Simulation summary

organosilicate glass (SiCOH) with CH2 as a quarter of its bridges (modelled as Si32C16O48H32), reaction Si-O + HCl → Si-Cl + H-O of one molecule with one Si-O bond, at one 1.63 Å bond picked for a low product, with the attacked Si bonded to 3 O and 1 C, and the leaving O to 2 Si at an angle of 148° to the bond by r2SCAN+rVV10 (remark: this method missed its lab check on reaction energies; the glass is a bond-switching model) -> Gibbs energy of reaction Δ_rG (25 °C, all partial pressures 1 bar) 0.65 eV, Gibbs energy of reaction Δ_rG (400 °C, all partial pressures 1 bar) 1.22 eV, Gibbs energy of reaction Δ_rG (900 °C, all partial pressures 1 bar) 1.95 eV
wurtzite InN (space group P63mc), Zn on In's site, charge -1, no free-carrier scattering, 1e20 defects/cm³, 300 K, relaxation-time approximation by r2SCAN + T-matrix and Boltzmann transport (remark: this method missed its lab check on dopants that give free carriers; the defect's scattering is probably a little low) -> phonon frequency at 50% thermal conductivity accumulation 2.1 THz, mean free path below which phonons carry 50% of the heat 240 nm
a free-standing (110) film of 8 cation layers cut from polar orthorhombic (Pca21) ZrO2, polar axis c, with 4 H2O taken up on each face per 37 Å² cell by r2SCAN+rVV10 (remark: not checked against measurements) -> polar displacement ratio u_mid/u_bulk (mid-film component along u_bulk) 94 %, absolute in-plane polar displacement of the cations with respect to the anions at mid-film 0.273 Å, magnitude of the relative cation–anion displacement along the surface normal in the middle of the slab 0.000 Å
Al1 Ni1 (space group Pm-3m, no. 221), Ti(Al), chemical-potential range limited by precipitation of the pure elements or by vacancies forming spontaneously, without other compounds as competing phases by r2SCAN meta-GGA (remark: not checked against measurements) -> heat of solution of bulk titanium at the Ni-rich limit -0.92 eV, heat of solution of bulk titanium at the Al-rich limit 0.14 eV
a-Al2O3 with an OH site density of 7.2 sites/nm², reaction C4H11O3Si* + H* → Si(nBu)(OH)3 at a full inhibitor layer of butyltrihydroxysilane (bound by Si(nBu)(OH)3 + OH* → SiC4H11O3* + H2O; 3.6 per nm²), A = 1.11 nm² per cell by optB88-vdW//r2SCAN+rVV10 (remark: r2SCAN+rVV10 missed its lab check on layers' densities and losses; one patch of a glass that a learned potential made; the slab has a lower form) -> reaction barrier 0.98 eV, energy of reaction to the adsorbed products 0.84 eV, ΔE_rxn to the separated products 3.04 eV, product desorption energy 2.20 eV
Zr at the symmetric Σ17 [001] tilt grain boundary with (530) boundary plane in bcc Mo, replacing molybdenum 3.6 Å from the grain-boundary plane, one solute atom for every 0.87 nm² by r2SCAN meta-GGA (remark: this method missed its lab check) -> segregation energy relative to a substitutional site in bulk Mo (negative = favorable segregation) 0.20 eV
Si, N(i), charge 0, spin 1/2, about Cs symmetry, nucleus: N with 3 Si at 1.73 to 1.78 Å, part of the defect, 1.73 Å from the atom with the most spin by r2SCAN on HSE06 geometries -> ¹⁴N NQCC -2.39 MHz, net spin within the atom's Voronoi cell 0.022 electrons
reaction Al(CH3)* → Al* + CH3* on Al-terminated θ-CuAl2(001) by r2SCAN+rVV10//rev-vdW-DF2 (remark: the same calculation in rev-vdW-DF2 missed its lab check) -> E_a from the adsorbed reactant 0.44 eV
the aqueous equilibrium [WO2(C2O4)(OH)(H2O)]⁻ ⇌ [WO2(C2O4)(OH)2]²⁻ + H⁺, ligand, in any protonation state: oxalate by DLPNO-CCSD(T)/CBS//B3LYP-D4 plus ωB97M-V/SMD solvation with no outer waters and a literature proton hydration energy (remark: the same calculation in ωB97M-V/SMD missed its lab check; the method's mean absolute error on like measurements is 4.4 log units) -> acid ionization constant (pK_a) at 25 °C 6.3
B2 IrAl, single-crystalline, (001) top surface, in-plane current with I ⟂ [100], specularity parameter p = 0 at all surfaces by r2SCAN + a Boltzmann size-effect model (remark: not checked against measurements; its bulk resistivity comes from a calculation that missed its lab check) -> 295 K resistivity of a square nanowire, 5 nm × 5 nm cross-section 63.1 micro-ohm cm, 295 K resistivity of a square nanowire, 10 nm × 10 nm cross-section 34.3 micro-ohm cm, 295 K resistivity of a square nanowire, 20 nm × 20 nm cross-section 19.5 micro-ohm cm
amorphous In-Ga-Zn-O (In:Ga:Zn = 2:3:1), In atom (neighbours O at 2.07, 2.09, 2.09, 2.16 and 2.32 Å; nearest metal Ga at 3.11 Å; 2.13 Å from the defect) at an O vacancy (charge +1; the missing O was bonded to 1 In and 2 Ga; nearest metals Ga at 1.7 Å, In at 2.1 Å, Ga at 2.6 Å, Ga at 2.6 Å and Ga at 3.4 Å) by r2SCAN meta-GGA (remark: a learned potential made the glass; this form is never the stable one in HSE06) -> s-projected atomic spin population (PAW sphere) 0.011 electrons, p-electron spin moment of the atom within its PAW sphere 0.014 electrons, n_d↑ − n_d↓ in the atom's PAW sphere 0.008 electrons
magnesium-doped wurtzite ZnO (4.17% of cation sites), stress-free, Zn46Mg2O48 SQS supercell, one configuration by r2SCAN+rVV10 (remark: not checked against measurements) -> static dielectric tensor component ε_11 = ε_22 at constant strain (3 ∥ c) 8.51, static dielectric tensor component ε_33 at fixed strain 9.32
amorphous SiO2 with 4.1 OH per nm², reaction O-[C3H9Si]* + HfCp(OMe)3 → O-Hf(C5H5)(OMe)2* + [C3H9Si]OMe (HfCp(OMe)3 = (cyclopentadienyl)trimethoxohafnium) at a full inhibitor layer of (dimethylamino)trimethylsilane (bound by SiMe3(NMe2) + H* → SiC3H9* + C2H7N; 2.8 per nm²), less one molecule per cell,, 1.45 nm² cell by r2SCAN+rVV10 (remark: an unconfirmed saddle; one patch of a glass that a learned potential made; the slab has a lower form) -> shorter active Si-O distance in the transition state 1.87 Å, longer reacting Si-O distance at the transition state 2.08 Å, shorter active Hf-O distance in the transition state 2.16 Å, longer reacting Hf-O distance at the transition state 2.39 Å
gaseous 2,2,6,6-tetramethyl-3,5-heptanedione (enol) (Hthd), C atom (bonded to O and 2 C; C-O 1.32 Å, C-C 1.37 to 1.51 Å), isolated molecule by RPBE ΔSCF on r2SCAN+rVV10 geometries -> C 1s binding energy (referenced to the vacuum level, calibrated to one measured line) 291.99 eV, C 1s CLS relative to C coordinated to 4 H in an isolated CH4 molecule 1.15 eV
Cu2O(100) slab with 5.6 bridge-bonded OH per nm² (native Cu oxide model), reaction O-H* + Si(nPr)(OMe)3 → O-Si(nPr)(OMe)2* + MeOH (Si(nPr)(OMe)3 = trimethoxy(propyl)silane), at a gas pressure of 10 Pa, in a 1.43 nm² simulation cell by transition-state theory on rev-vdW-DF2//r2SCAN+rVV10 (remark: not checked against measurements) -> E_a for desorption of the gaseous product (Arrhenius, 250 °C) 0.41 eV, log10(k_des/s⁻¹) of the gaseous product at 250 °C 12.5
underdense amorphous InGaZnO4 of density 4.75 g/cm³, Ga atom (bonded to 4 O at 1.82 to 1.89 Å) (the higher in coupling of 2 such), pristine, quenched model 5 by r2SCAN with semicore states (remark: such values missed their lab check; a learned potential made the glass) -> ⁷¹Ga quadrupolar coupling constant C_Q 24.3 MHz
the reaction Al(N(CH3)2)2F* → Al(N(CH3)2)2* + F* on Al-terminated RuAl(100) by rev-vdW-DF2 (remark: this method missed its lab check) -> E_a from the adsorbed reactant 1.18 eV, E_TS relative to the gas-phase reactant -2.24 eV
free-standing (100) slab of polar orthorhombic (Pca21) Hf0.5Zr0.5O2 with 6 cation layers, polar axis c, Hf and Zr in alternate planes, 1×2 cell, bare, doped with 1 Ge for Hf per 51 Å² cell, dopants in the second cation layer at the face with the lower vacuum level before doping by one-shot HSE06 on r2SCAN+rVV10 orbitals and geometries (remark: not checked against measurements; the k-mesh can miss a band edge) -> ionisation energy (face with the higher vacuum level before doping) 8.36 eV, ionisation energy (face with the lower vacuum level before doping) 8.23 eV, electron affinity (face with the higher vacuum level before doping) 3.16 eV, electron affinity (face with the lower vacuum level before doping) 3.03 eV, theoretical band gap (counting any surface states) 5.20 eV
amorphous In-Ga-Zn-O (In:Ga:Zn = 4:1:1), In atom (bonded to 5 O; 3.26 Å from the defect) at interstitial H (charge -1; as a hydroxyl; nearest metals In at 2.4 Å, In at 2.4 Å, In at 2.5 Å, In at 2.9 Å and Ga at 3.0 Å) by r2SCAN meta-GGA (remark: such values missed their lab check, which had only other elements; a learned potential made the glass; metals trap two of the electrons, and in HSE06 such forms are almost never as stable as charge +1; includes a lasting rearrangement of the glass; the sign means little, as η is near 1) -> ¹¹⁵In quadrupolar coupling constant C_Q 225 MHz, electric-field-gradient (EFG) asymmetry η 0.99
Cl* on Si-terminated Mo3Si(110) with C6H6* preadsorbed at a coverage of 3.0 nm⁻², in-plane cell area 2.03 nm² by r2SCAN+rVV10//rev-vdW-DF2 (remark: the same calculation in rev-vdW-DF2 missed its lab check on clean surfaces) -> chemisorption or physisorption energy (negative if bound) -3.50 eV
NHN(ads) → NH(ads) + N(ads) on HfN(100) (Hf/N termination) by harmonic transition-state theory on RPBE//rev-vdW-DF2 (remark: the program warned about an electronic state; only an estimate, as no saddle converged) -> log10 k_f(200 °C) in s⁻¹ 0.6, log10 k_f(300 °C) in s⁻¹ 2.8, log10 k_f(400 °C) in s⁻¹ 4.3, log10 of the reverse rate coefficient in s⁻¹ per surface site at 300 °C, for unit coverages of the reacting species 1.4
gaseous AlBr3(thf)⁺, doublet, cation of: tribromo(tetrahydrofuran)aluminium by ωB97X-D3(BJ) -> shortest Al–Br bond length (central atom to ligand) 2.197 Å, maximum centre-to-ligand Al–Br distance 2.327 Å, aluminum–oxygen distance 1.810 Å, narrowest Br–Al–Br angle 77 degrees, maximum Br-Al-Br angle 124 degrees, smallest Br–Al–O valence angle 108 degrees
Ta (space group Im-3m, no. 229), isolated 1.81 nm thick (111) slab, 19 atomic layers thick, [1-21] transport direction, T = 300 K by PBEsol + non-self-consistent spin-orbit coupling on rescaled r2SCAN geometries (remark: not checked against measurements; functionals differ widely on its moments) -> ballistic conductance normalised to width 15.7 G₀/nm, ballistic conductance per unit cross-sectional area 0.678 ×10¹⁵ S/m², ballistic conductance per unit area relative to bulk 0.372, (σ/τ)/(σ/τ)_bulk at equal constant τ 0.141
reaction SiCH3* + H* → CH4* + Si* on Si-terminated ZrSi2(021) (axes c < a < b) by rev-vdW-DF2 (remark: this method missed its lab check) -> reaction barrier referenced to the separately adsorbed reactants 2.40 eV